First-principles data

r2SCAN meta-GGA gives Ag on Ti's site in TiSi2 in Fddd (with a the shortest axis and c the longest) (remark: not checked against measurements) a formation energy relative to that of Ag's most stable site (extreme Ti-rich limit, where a native defect costs no energy) of 2.04 eV, a formation energy relative to that of Ag's most stable site (extreme Si-rich limit, where a native defect costs no energy) of 0.00 eV and a formation energy relative to that of Ag's most stable site (chemical potentials midway between their two extremes) of 0.00 eV.
RPBE predicts that Ag on Al's site in RuAl in Pm-3m (remark: not checked against measurements) has a formation energy relative to that of Ag's most stable site (extreme Ru-rich limit, where a native defect costs no energy) of 0.72 eV, a formation energy relative to that of Ag's most stable site (extreme Al-rich limit, where a native defect costs no energy) of 2.80 eV and a formation energy relative to that of Ag's most stable site (chemical potentials midway between their two extremes) of 1.76 eV.